Calculated properties

r²SCAN predicts that silver sulfide (AgS2) in Pa-3 has an average volume per atom of 19.8 Å3/atom.

BEEF-vdW gives TaW5Mo4 in P4/mmm (remark: doubtful: it includes the strain energy of another functional's geometry) an E_form of -0.03 eV atom⁻¹.

TM gives C2 Hf1 N1 Zr2 in P3m1 an electronic DOS in a window of about ±0.4 eV centered on the Fermi energy of 0.177 states/eV per atom.

r2SCAN+rVV10+SOC gives the (100) surface of AuAg2In in I-4m2 (6.3 Å film) a WF of 4.39 eV.

r²SCAN gives a (101)-oriented surface of intermetallic Mg5IrPd4 in P4/mmm (9.3 Å slab) a specific surface energy of 1.73 J/m².

TM gives Cl at the Br position (Cl_Br) in Br2 Pd1 Se6 in P-1 (1 out of 6) (remark: doubtful: it includes the strain energy of another functional's geometry) a ΔE_sub of -0.09 eV.

N12 predicts that ordered BaNiSi1.5Ge0.5 in Pm (remark: doubtful: it includes the strain energy of another functional's geometry) has a ΔH_mix relative to BaNiGe2 (Cmcm) and BaNiSi2 (Cmcm) of -10.29 meV atom⁻¹.

HSE06 predicts that intermetallic Fe2Rh3Cu in P-3m1 has a magnetic moment of 1.58 μB/atom.

BLYP predicts that the (11-20) surface of Ni3Si4 in R-3m (9.0 Å film) has an electronic DOS in a window of about ±0.2 eV centered on the Fermi energy of 0.351 states/eV per atom.

r²SCAN predicts that neutral antisite Zn on the Zr sublattice (Zn_Zr) (8-fold site) in zirconium zinc antimonide (Zr5ZnSb3) in P63/mcm (periodic cell with 36 atoms) has an average displacement of first-nearest-neighbor atoms away from the defect site of 0.007 Å and a maximum change in position of a host atom of 0.104 Å.

GGA-PBEsol gives Cd2 Se1 Te2 Zn1 in Cmc21 a m_e* of 0.07 m0.

GGA-PBEsol gives a neutral In-on-Pd antisite (site 3 of 3) in Ca2Pd4InSb3 in P-4m2 (30-atom cell) an electronic DOS in a window of about ±0.4 eV centered on the Fermi energy of 0.448 states/eV per atom.

r²SCAN predicts that a (110)-oriented surface of titanium carbide (Ti6C5) in C2/m (4.4 Å slab) has an average nearest-neighbor distance of 1.997 Å, a film thickness (nucleus to nucleus) of 3.386 Å and a shortest interatomic distance of 1.956 Å.

r²SCAN gives ordered Au2Zn0.5Cd0.5SiSe4 in Pm an average volume per atom of 25.2 Å3/atom.

GGA-PBEsol predicts that cadmium mercury zinc sulfide (CdHg4ZnS6) in Cm has an E_form of -0.37 eV atom⁻¹.

PBEsol+DMFT predicts that Al at the In position (Al_In) in chromium indium selenide (Cr2InSe4) in I41/amd (1 out of 4) has a largest long-lived d-shell local moment in the paramagnetic state of 3.521 Bohr magnetons and an instantaneous d-shell moment (maximum over sites) of 3.705 Bohr magnetons.